First-principles data

Ca2Mg3Pd (R-3m) was studied in HSE06, where its computed E$_g$ equals 0.00 eV. Within r2SCAN, rhombohedral yttrium indium aluminum sulfide (Y$_2$InAlS$_6$) (R3) is found to have a heat of formation of -1.65 eV atom⁻¹. Mn2GaSi (P4/mmm) was studied in HSE06 (remark: doubtful), where its G$_{VRH}$ equals 24.54 GPa, its E$_{VRH}$ equals 64.14 GPa, its second-order elastic constant C$_{11}$ equals 103.2 GPa, its second-order elastic constant C$_{12}$ equals 19.68 GPa, its second-order elastic constant C$_{13}$ equals 32.24 GPa and its second-order elastic constant C$_{33}$ equals 128.1 GPa. Within LDA, cubic nickel copper nitride (Ni$_3$CuN) (Pm$\bar{3}$m) is found to have an atomic volume of 9.7 Å^3/atom.